First-principles data

- bare monoclinic HfO2(-111), Cl atom (bonded to 2 Hf of the surface) of the adsorbed product of the step SiCl4 → SiCl3* + Cl*, coverage 0.76 per nm²: HSE06 ΔSCF on r2SCAN+rVV10 geometries (remark: not checked against measurements; the product may have lower forms) ΔBE(Cl 2p3/2) vs. Cl bonded to Si in SiCl4(g) -3.32 eV
- Si(100)-(2×1), with one NH2 and one H on each dimer, and every NH2 on the same side of the row, Cl atom (bonded to 3 F, and to N of the surface) of intact adsorbed ClF3, coverage 0.85 per nm²: PBEsol ΔSCF on r2SCAN+rVV10 geometries (remark: not checked against measurements; at best metastable, as a reacted form is lower; less sure, as electrons probably drifted into a level that the hole pulls down) ΔBE(Cl 2p3/2) vs. gas-phase ClF3 (reference Cl bonded to 3 F) -5.88 eV
- bare InP(110), Cl atom (in Cl5Si2; bonded to Si; one of 5 alike) of reacted Si2Cl6 (split into Cl5Si2 (on P) and Cl (on In)), coverage 0.68 per nm²: PBEsol ΔSCF on r2SCAN+rVV10 geometries (remark: not checked against measurements; other products may be lower) ΔBE(Cl 2p3/2) vs. Cl bonded to Si in Si2Cl6(g) -1.61 eV
- pristine Cu2O (111) facet, Cl atom (bonded to Cu of the surface) of reacted Si(nPr)Cl3 (split into C3H7Cl2Si (on Cu and O) and Cl (on Cu)), coverage = 0.81/nm2: HSE06 ΔSCF on r2SCAN+rVV10 geometries (remark: not checked against measurements; another termination may be more stable; the surface is metastable, as it has a lower form; includes a rearrangement of the slab; other products may be lower) Cl 2p3/2 XPS binding-energy shift relative to Cl bonded to Si in Si(nPr)Cl3 vapour -3.06 eV
- fluorinated wurtzite ZnO(10-10) with 11.9 F per nm², Cl atom (bonded to 2 Zn of the surface) of reacted ZrCl4 (split into Cl3F2Zr (with F2 from the slab, on O and Zn) and Cl (on Zn)), coverage = 0.75/nm2: PBEsol ΔSCF on r2SCAN+rVV10 geometries (remark: not checked against measurements; the surface is metastable, as it has a lower form; other products may be lower) ΔBE(Cl 2p3/2) vs. Cl bonded to Zr in ZrCl4(g) -0.37 eV
- adsorbate-free (100) surface of Si0.5Ge0.5 with p(2×2)-ordered tilted dimers, Cl atom (bonded to Hf, and to Si of the surface; one of 2 alike) of intact adsorbed HfCl4, coverage = 0.82/nm2: r2SCAN ΔSCF on r2SCAN+rVV10 geometries (remark: not checked against measurements; one random arrangement of the alloy) ΔBE(Cl 2p3/2) vs. Cl bonded to Hf in HfCl4(g) -1.39 eV, Cl 2p3/2 binding-energy shift excluding final-state relaxation, relative to Cl bound to Hf in gaseous HfCl4 0.83 eV, final-state contribution to the Cl 2p3/2 core-level shift relative to Cl bonded to Hf in gas-phase HfCl4 -2.22 eV
- pristine (-111) facet of m-ZrO2, Cl atom (in Cl3Ti; bonded to Ti, and to Zr of the surface) of the adsorbed product of the step TiCl3* → TiCl2* + Cl* (earlier: TiCl4 dissociates at its bond to Cl), coverage = 0.75/nm2: r2SCAN ΔSCF on r2SCAN+rVV10 geometries (remark: not checked against measurements; the product may have lower forms) ΔBE(Cl 2p3/2) vs. Cl bonded to Ti in TiCl4(g) -1.68 eV, Cl 2p3/2 binding-energy shift excluding final-state relaxation, relative to Cl bound to Ti in gaseous TiCl4 -0.51 eV, final-state contribution to the Cl 2p3/2 core-level shift relative to Cl bonded to Ti in gas-phase TiCl4 -1.17 eV
- pristine TiN (100) facet, Cl atom (bonded to Ti of the surface) of the adsorbed product of the step BCl3 → BCl2* + Cl*, coverage = 0.86/nm2: r2SCAN ΔSCF on r2SCAN+rVV10 geometries (remark: not checked against measurements; the product may have lower forms) ΔBE(Cl 2p3/2) vs. Cl bonded to B in BCl3(g) (adsorbate-free surface work function Φ added) -6.14 eV, Cl 2p3/2 BE shift, initial-state part (adsorbate-free surface WF added, reference: Cl bonded to B in gas-phase BCl3) -3.42 eV, Cl 2p3/2 BE shift due to final-state effects, referenced to Cl bound to B in BCl3 vapor (WF of the adsorbate-free surface added to the BE) -2.72 eV
- clean Ta(110), Cl atom (bonded to 3 Ta of the surface; one of 2 alike) of reacted BCl3 (split into BCl (on Ta) and 2 × Cl (on Ta)), coverage = 0.81/nm2: PBEsol ΔSCF on r2SCAN+rVV10 geometries (remark: not checked against measurements; other products may be lower) ΔBE(Cl 2p3/2) vs. Cl bonded to B in BCl3(g) (adsorbate-free surface work function Φ added) -2.32 eV
- Ir(111) surface with a 1/4 ML (2×2) oxygen overlayer in fcc hollow sites, Cl atom (bonded to Mo, and to Ir of the surface; Cl-Mo 2.54 Å, Cl-surface Ir 2.41 Å) of intact adsorbed MoOCl4, coverage = 0.98/nm2: RPBE ΔSCF on r2SCAN+rVV10 geometries (remark: not checked against measurements; at best metastable, as a reacted form is lower) ΔBE(Cl 2p3/2) vs. Cl bonded to Mo in MoOCl4(g) (adsorbate-free surface work function Φ added) -2.02 eV
- clean Cu(100), Cl atom (bonded to 4 Cu of the surface) of reacted SiCl4 (split into Cl3Si (on Cu) and Cl (on Cu)), coverage = 0.99/nm2: r2SCAN ΔSCF on r2SCAN+rVV10 geometries (remark: not checked against measurements; other products may be lower) ΔBE(Cl 2p3/2) vs. Cl bonded to Si in SiCl4(g) (adsorbate-free surface work function Φ added) -3.44 eV, Cl 2p3/2 BE shift, initial-state part (adsorbate-free surface WF added, reference: Cl bonded to Si in gas-phase SiCl4) -0.13 eV, Cl 2p3/2 BE shift due to final-state effects, referenced to Cl bound to Si in SiCl4 vapor (WF of the adsorbate-free surface added to the BE) -3.31 eV
- β-Si3N4(0001) slab with 6.0 F and 6.0 NH per nm² on its surface, Cl atom (bonded to Al; one of 3 alike) of intact adsorbed AlCl3, coverage = 0.67/nm2: r2SCAN ΔSCF on r2SCAN+rVV10 geometries (remark: not checked against measurements) ΔBE(Cl 2p3/2) vs. Cl bonded to Al in AlCl3(g) -1.81 eV, Cl 2p3/2 binding-energy shift excluding final-state relaxation, relative to Cl bound to Al in gaseous AlCl3 -0.90 eV, final-state contribution to the Cl 2p3/2 core-level shift relative to Cl bonded to Al in gas-phase AlCl3 -0.91 eV
- pristine GaAs (110) facet, Cl atom (bonded to Ga of the surface) of the adsorbed product of the step TiCl4 → TiCl3* + Cl*, coverage = 0.74/nm2: r2SCAN ΔSCF on r2SCAN+rVV10 geometries (remark: not checked against measurements; the product may have lower forms) ΔBE(Cl 2p3/2) vs. Cl bonded to Ti in TiCl4(g) -3.17 eV, Cl 2p3/2 binding-energy shift excluding final-state relaxation, relative to Cl bound to Ti in gaseous TiCl4 -1.54 eV, final-state contribution to the Cl 2p3/2 core-level shift relative to Cl bonded to Ti in gas-phase TiCl4 -1.63 eV
- GaN(10-10), with one F on each top Ga and one H on each top N, Cl atom (in Cl4Hf; bonded to Hf, and to Ga of the surface; accepting an H bond from N) of reacted HfCl4 (turned into Cl4FHf (with F from the slab, on F and Ga)), coverage = 1.01/nm2: HSE06 ΔSCF on r2SCAN+rVV10 geometries (remark: not checked against measurements; other products may be lower) ΔBE(Cl 2p3/2) vs. Cl bonded to Hf in HfCl4(g) -0.74 eV
- bare Ge(100), with buckled dimers (p(2×2)), Cl atom (bonded to Ta; Cl-Ta 2.26 Å) of intact adsorbed TaCl5, coverage 0.78 per nm²: HSE06 ΔSCF on r2SCAN+rVV10 geometries (remark: not checked against measurements; less sure, as electrons probably drifted into a level that the hole pulls down) Cl 2p3/2 chemical shift referenced to gas-phase TaCl5, mean of 5 Cl bonded to Ta -1.62 eV
- AlN(10-10), with one NH2 on each top Al and one H on each top N, Cl atom (bonded to Mo; Cl-Mo 2.31 Å) of intact adsorbed MoO2Cl2, coverage 1.08 per nm²: PBEsol ΔSCF on r2SCAN+rVV10 geometries (remark: not checked against measurements) ΔBE(Cl 2p3/2) vs. Cl bonded to Mo in MoO2Cl2(g) -3.89 eV
- bare anatase TiO2(101), Cl atom (bonded to Ta; 4.2 Å above the adsorbate-free surface's top heavy atom) of intact adsorbed TaCl5, coverage 0.86 per nm²: r2SCAN ΔSCF on r2SCAN+rVV10 geometries (remark: not checked against measurements) Cl 2p3/2 chemical shift referenced to gas-phase TaCl5, mean of 5 Cl bonded to Ta -2.14 eV, initial-state Cl 2p3/2 core-level shift vs. Cl bonded to Ta in gas-phase TaCl5, averaged over 5 such atoms -0.93 eV, final-state effect on the Cl 2p3/2 BE shift, referenced to Cl bonded to Ta in the gas-phase TaCl5 molecule (average of 5 such atoms) -1.21 eV
- (2×2)-O/Ru(0001) (0.25 ML, hcp hollow), Cl atom (in CH3ClSi; bonded to Si, and to Ru of the surface) of reacted SiMeCl3 (split into CH3ClSi (on O and Ru) and 2 × Cl (on Ru)), coverage = 0.99/nm2: r2SCAN ΔSCF on r2SCAN+rVV10 geometries (remark: not checked against measurements; other products may be lower) core-level Cl 2p3/2 binding-energy shift (relative to Cl bonded to Si in gaseous SiMeCl3, after adding the adsorbate-free surface's work function) -2.32 eV, initial-state part of the Cl 2p3/2 shift (relative to Cl bonded to Si in gaseous SiMeCl3, after adding the adsorbate-free surface's work function) 0.56 eV, final-state (screening) part of the Cl 2p3/2 shift (relative to Cl bonded to Si in gaseous SiMeCl3, after adding the adsorbate-free surface's work function) -2.88 eV
- adsorbate-free cubic-phase TaN(100) with structural distortion, Cl atom (bonded to Zr, and to Ta of the surface; one of 4 alike) of intact adsorbed ZrCl4, coverage = 0.65/nm2: PBEsol ΔSCF on r2SCAN+rVV10 geometries (remark: not checked against measurements; the thin slab distorts; the surface is metastable, as it has a lower form; the slab is probably too thin, so it may be 0.4 eV off) ΔBE(Cl 2p3/2) vs. Cl bonded to Zr in ZrCl4(g) (adsorbate-free surface work function Φ added) -2.90 eV
- clean Co(0001), Cl atom (in Cl2Mo; bonded to Mo, and to Co of the surface; one of 2 alike) of the adsorbed product of the step MoCl3* → MoCl2* + Cl* (earlier: MoCl5 dissociates at its bond to Cl, then the fragment gives Cl to the face), coverage = 1.19/nm2: PBEsol ΔSCF on r2SCAN+rVV10 geometries (remark: not checked against measurements; the product may have lower forms) ΔBE(Cl 2p3/2) vs. Cl bonded to H in HCl(g) (adsorbate-free surface work function Φ added) -3.61 eV